Calculated properties

Cu2Sb-type MnAlGe, point defect Si_Mn, 1 out of 8; r2SCAN+rVV10 (remark: doubtful: it includes the strain energy of another functional's geometry); energy of substitution 1.76 eV
Cs3RbNa2As2 in P3m1; MS-B86bl (remark: doubtful); hole effective mass (harmonic mean over directions) 2.608 m0
Sc5GeS5 in C2/m; r2SCAN+SOC; mean atomic volume 19.9 Å³/atom
HfNiRu5Zn in Amm2; r2SCAN; formation energy -0.01 eV/atom
Al2GeTe in I-42d; PBEsol; hole effective mass (harmonic mean over directions) 0.196 m0; G_VRH 28.73 GPa; E_VRH 73.15 GPa; C11 79.11 GPa; C12 41.19 GPa
Hf18Zr6N11F in Cm; r2SCAN; electronic density of states near the Fermi level (within about 0.4 eV) 0.578 states/eV per atom
La2Ir5B4 in Fmmm, point defect Vac_B×, 33-atom cell, chemical potentials of the pure elements; PBEsol; energy of formation 1.22 eV
PtPd4Cu3 in Pmma, neutral Pt-on-Cu antisite (site 1 of 3), 32-atom cell; BEEF-vdW; electronic density of states near the Fermi level (within about 0.4 eV) 0.940 states/eV per atom
Na2MnSnSe4 in P-4, point defect Cu_i×, 32-atom host supercell; r2SCAN (remark: doubtful); M_tot per cell 0.333 μB; maximum spin magnetic moment on a single atom 4.386 μB
Sc4Ru2PdGa in R-3m, (11-20)-oriented surface, film thickness 6.8 Å; HSE06; electronic density of states near the Fermi level (within about 0.2 eV) 0.498 states/eV per atom
Ta2Rh3 in Fdd2, (010)-oriented surface, film thickness 9.8 Å; LDA; electronic density of states near the Fermi level (within about 0.2 eV) 0.952 states/eV per atom
V7Ir in I4/mmm, point defect Ir_V× (site 1 of 3), 32-site supercell, μ_V at the V-rich limit; PBEsol; energy of formation 1.23 eV
Ca4Mg3 in R-3, neutral Ca vacancy (next to 2 Ca and 6 Mg), 28-atom cell, Ca-rich; HSE06 (remark: doubtful: it includes the strain energy of another functional's geometry); energy of formation 0.69 eV
SrIrIn2 in Cmcm, (001)-oriented surface, film thickness 4.0 Å; r2SCAN; electronic density of states near the Fermi level (within about 0.2 eV) 0.749 states/eV per atom
Pd3Ni5Ge4 in Pm, point defect Pt_Pd (site 1 of 3), 1 out of 6; r2SCAN+SOC; electronic density of states near the Fermi level (within about 0.4 eV) 0.478 states/eV per atom
Li2TeCl6 in P-31m, two-dimensional structure, number of layers: 1; PBEsol+D3(BJ); electron affinity 4.24 eV
Zr2PtSi2 in P4/mbm, point defect Cu_Pt, 1 out of 6; r2SCAN; electronic density of states near the Fermi level (within about 0.4 eV) 0.400 states/eV per atom
V2TaNbO8 in Immm, (010)-oriented surface, film thickness 9.8 Å; r2SCAN; avg. NN distance rNN 1.907 Å; z_max − z_min of the slab's atomic positions 8.906 Å; smallest interatomic separation 1.792 Å
Cu2MoBr6 in R-3, two-dimensional structure, 2 layers thick; HSE06+D3(BJ); maximum spin magnetic moment on a single atom 1.755 μB
PdNi2InSb in P3m1; r2SCAN; unit cell dimension a 4.200 Å; lattice parameter c 5.354 Å; crystal density 9.346 g/cm³; avg. NN distance rNN 2.558 Å; smallest interatomic separation 2.433 Å
Cu3Al5 in C2/m, (100)-oriented surface, film thickness 9.2 Å; PBEsol (remark: doubtful); electronic density of states near the Fermi level (within about 0.2 eV) 0.275 states/eV per atom
Rh2WO6 in P42/mnm, (001)-oriented surface, film thickness 13.5 Å; r2SCAN; ionization potential 4.28 eV
Al2NP in Cm, (010)-oriented surface, film thickness 5.2 Å; HISS (remark: doubtful: it includes the strain energy of another functional's geometry); surface energy 1.24 J/m2
La4RuCu3 in Pmm2; HSE06; formation energy -0.22 eV/atom